Computed values

Crystal, System, Functional, Remark, Result
Ir(acac)(CO)₂(a) → Ir(CH₃C(O)CC(CH₃)O)(CO)₂(a) + H(a) over Ir(111) with 11.2 nm⁻² of preadsorbed Al, "1.61 nm² cell, acac: acetylacetonate", harmonic transition-state theory on r2SCAN+rVV10//rev-vdW-DF2, "the same calculation in rev-vdW-DF2 missed its lab check on clean surfaces' barriers; the surface itself rearranges; a bond is so stretched that an adsorbate may be little more than its pieces; the layer rearranges into a higher form than its reference, and a lower one may exist; it may split as it lands; the barrier may be far too high, as the path may not begin at the reactant's lowest pose; the search may have missed a lower arrangement of the layer; the barrier may be too low, as DFT didn't follow the whole path; may be too fast, as any rise to the separated fragments isn't counted", base-10 logarithm of the forward reaction rate constant in s⁻¹ at 200 °C -0.1; base-10 logarithm of the forward reaction rate constant in s⁻¹ at 300 °C 2.0; base-10 logarithm of the forward reaction rate constant in s⁻¹ at 400 °C 3.6
surface reaction N₂O(ads) → NO(ads) + N(ads) on Cp-covered Rh(111) (1.9 Cp nm⁻²), A = 1.57 nm², harmonic transition-state theory on optB88-vdW//rev-vdW-DF2, the same calculation in rev-vdW-DF2 missed its lab check on clean surfaces' barriers, "base-10 logarithm of the forward reaction rate constant in s⁻¹ at 200 °C 8.9; base-10 logarithm of the forward reaction rate constant in s⁻¹ at 300 °C 9.6; base-10 logarithm of the forward reaction rate constant in s⁻¹ at 400 °C 10.1; lg(k_rev/s⁻¹) at 300 °C, site-normalised, unit coverages -4.8; log10 of the reactive uptake coefficient at 300 °C, excluding site blocking by the layer 0.0"